Calculated properties

compound, symmetry, system, functional, remark, result
Ti3CrC4, R-3m, -, DFT-r2SCAN, -, site magnetic moment (max.) 1.55 Bohr magnetons; μ0M 0.00 T; magnitude of the spin polarization at the Fermi level 0.00 %; energy of the lowest non-ferromagnetic order relative to the ferromagnetic state -9.2 meV per magnetic atom
Be2NdBN3H, "Ama2, orthorhombic", -, DFT-r2SCAN, -, volume 9.7 Å^3/atom
Ni4CaSb2, "I4/mcm, tetragonal", -, DFT-r2SCAN, -, B0 125 GPa
Nb3HfO6, "R-3, rhombohedral", -, DFT-PBEsol, -, volume 13.7 Å^3/atom
AlCu2Sr, "R-3m, rhombohedral", -, DFT-r2SCAN, -, volume 21.1 Å^3/atom
Pt3PdBa4Si4, "R3, rhombohedral", -, DFT-PBEsol, -, volume 24.2 Å^3/atom
NiPr4Sb4, "P-43m, cubic", -, DFT-r2SCAN, -, theoretical density 6.77 g/cm³; formation energy with respect to competing phases 27 meV per atom; total density of states (TDOS) at EF 0.17 per eV per atom
Al4TiSc (311), "F-43m, cubic", -, DFT-r2SCAN, -, surface energy per unit area 1.50 J m-2
W3KTe3 (10-11), "R-3, rhombohedral", -, DFT-r2SCAN, "on (10−11), next to K and W", "dissociation barrier of adsorbed H2 (r2SCAN) 0.28 eV; adsorption energy ΔE_ads of H2 dissociated into neighboring fragments, calculated with r2SCAN -1.10 eV; DFT-r2SCAN transition-state energy for bond cleavage in H2 -0.11 eV"
Y5Si3, "I4/mcm, tetragonal", element: Si, DFT-r2SCAN, -, γ (most stable face and termination) 1.01 J m-2; Si fraction of the lowest-energy surface in top view 29 %
Lu3La2Na, "P-3m1, trigonal", -, DFT-r2SCAN, -, volume 33.0 Å^3/atom
GeWO4, "P213, cubic", -, DFT-r2SCAN, -, calculated min. direct gap 4.02 eV
LaLi3N2, "Ia-3, cubic", "ion: Li, by: vacancy, directions: 3", "a search for hops corrected in HSE06 (with a learned potential, which alone relaxed some or all structures)", -, HSE06 hybrid-functional 3D percolation barrier for lithium vacancy hopping 0.05 eV
AlCu3CaSi, "P2/m, monoclinic", -, DFT-r2SCAN, -, B0 104 GPa
ordered ZrGe0.125Si0.875, "Pm, monoclinic", -, DFT-PBEsol, -, theoretical density 5.96 g/cm³; formation energy with respect to competing phases 4 meV per atom; total density of states (TDOS) at EF 0.22 per eV per atom
HgCu15LaSr39O64, "Cm, monoclinic", -, r2SCAN+U, -, formation energy from the elements -2.31 eV/atom